DFT results

At the PBEsol level, Mg2In3GaO8 (R-3m) shows an elastic stiffness constant C13 of 93.50 GPa, an elastic stiffness constant C33 of 253.0 GPa, an elastic stiffness constant C44 of 57.79 GPa, a ν (Hill average) of 0.313, a polycrystalline longitudinal sound velocity of 6.335 km s⁻¹ and a polycrystalline transverse sound velocity of 3.307 km s⁻¹.
At the PBEsol level, intermetallic V2Mn3Al (No. 123) shows an elastic stiffness constant C13 of 137.8 GPa, an elastic stiffness constant C33 of 359.5 GPa, an elastic stiffness constant C44 of 86.77 GPa, a maximum site-projected spin moment of 0.961 μB, a ν (Hill average) of 0.293 and a polycrystalline longitudinal sound velocity of 7.095 km s⁻¹.